First-principles data

Q: What does r²SCAN give for Mg4Ta2O9 (P321) (remark: doubtful: it includes the strain energy of another functional's geometry)?
A: The energy relative to the P-3c1 ordering with 50% unlike pairs is 138.6 meV atom⁻¹.